Calculated properties

4H-SiC, N interstitial defect, 4H polytype, neutral, 1 unpaired electron by DFT (PBEsol) (remark: from a small supercell, whose images affect the defect strongly) -> distance between N and its nearest C neighbour 1.37 Å, spring constant for stretching between nitrogen and the closest carbon atom 34.9 eV/Å², distance between N and its nearest Si neighbour 1.68 Å, spring constant for stretching between nitrogen and the closest silicon atom 23.8 eV/Å², d(N–Si) for the 2nd closest Si atom 1.72 Å, radial N–Si force constant k_r (2nd closest neighbouring Si atom) 18.7 eV/Å²
C [Fd-3m], interstitial N, charge -1 by HSE06 hybrid DFT (remark: from a small supercell, whose images affect the defect strongly) -> distance between N and its nearest C neighbour 1.27 Å, spring constant for stretching between nitrogen and the closest carbon atom 67.8 eV/Å², nitrogen–carbon separation for the 2nd to 3rd closest neighbouring carbon atoms 1.37 Å, bond-stretching force constant between nitrogen and each of its 2nd to 3rd closest carbon atoms 33.9 eV/Å²